Simulation summary

At the r²SCAN level, Ca2Cu7Zn3 in P2/m shows a plasma frequency of 6.40 eV, an rms Fermi velocity ⟨v_F²⟩^(1/2) of 7.48 ×10⁵ m/s, a product of electrical resistivity ρ and carrier mean free path λ of 10.0 ×10⁻¹⁶ Ω m², a lowest plasma frequency ω$_{p}$ of 5.20 eV, a maximum plasma frequency of 7.94 eV and a resistivity scaling figure of merit ρλ for the best axis of 6.77 ×10⁻¹⁶ Ω m².
At the r²SCAN level, V2WMo3 in Cmmm shows a hyperbolic window width of 0.00 eV and a mean ε2 over 800–2500 nm (interband only, no Drude term) of 43.
According to r2SCAN shifted to the HSE06 gap, MoAgSr$_{2}$O$_{6}$ in P2$_{1}$/c, No. 14 has a calculated offset of the absorption onset above the band gap of 0.16 eV, a photon energy at which the direct absorption coefficient reaches 10 μm⁻¹ of 1.59 eV, an optical absorption coefficient for vertical transitions at a wavelength of 589 nm of 38 per μm and a maximum theoretical PV efficiency for a 0.5-micrometer-thick absorber (direct absorption only) of 27.7 %.
At the r2SCAN+U+rVV10 level, CoU$_{2}$F$_{10}$·8H$_{2}$O in P2$_{1}$/c, No. 14 shows a net magnetization of 0.10 T.
According to r2SCAN+rVV10, V$_{2}$CrTe$_{6}$ in C2/m, No. 12 has an elastic constant C$_{46}$ of 9.7 GPa.
At the r²SCAN level, CdKCsF$_{4}$ in I4mm, No. 107 shows a number of electrons in occupied 5p states per Cs atom of 5.9, a centroid of the occupied Cs 5p PDOS (E$_{VBM}$ = 0) of -5.40 eV, a number of electrons in occupied 3p states per K atom of 6.0, a centroid of the occupied K 3p PDOS (E$_{VBM}$ = 0) of -10.98 eV, a number of electrons in occupied 4d states per Cd atom of 9.9 and a centroid of the occupied Cd 4d PDOS (E$_{VBM}$ = 0) of -5.06 eV.
At the r2SCAN+rVV10 level, Ca$_{12}$P$_{6}$N in R$\bar{3}$, No. 148 shows a d ln M/d ln V of 0.21 and a bulk modulus B of 48.1 GPa.
According to r²SCAN, TaFe2Ni in P4/mmm has a mean ε2 over 800–2500 nm (interband only, no Drude term) of 27.
According to r2SCAN+U shifted to the HSE06 gap, Li2Fe2O(PO4)2F in P1 has a refractive index extrapolated to infinite wavelength of 2.06, an optical permittivity ε$_{opt}$ of 4.23, a refractive index at 589 nm of 2.47, a long-wavelength refractive-index anisotropy of 0.236, a Δn at 589 nm of 0.503 and a photon energy at which the direct absorption coefficient reaches 1 μm⁻¹ of 1.84 eV.
According to r2SCAN+rVV10, Cu2Br3Cl in C2/m has an energy above the convex hull of 8 meV/atom, a cohesive energy of 2.85 eV/atom and a crystallographic density D$_{x}$ of 4.65 g/cm3.
According to r2SCAN shifted to the HSE06 gap, CaAg2P4O12 in P4/nbm has a photon energy at which the direct absorption coefficient reaches 1 μm⁻¹ of 5.82 eV, a calculated offset of the absorption onset above the band gap of 1.23 eV, a photon energy at which the direct absorption coefficient reaches 10 μm⁻¹ of 7.70 eV, an optical absorption coefficient for vertical transitions at a wavelength of 589 nm of 0.00 per μm and a maximum theoretical PV efficiency for a 0.5-micrometer-thick absorber (direct absorption only) of 0.0 %.
At the r²SCAN level, Zr4C3 in C2/m shows a number of electrons in occupied 4d states per Zr atom of 2.8, a number of electrons in occupied 2p states per C atom of 3.3 and an occupied C 2p band center relative to the Fermi level of -3.03 eV.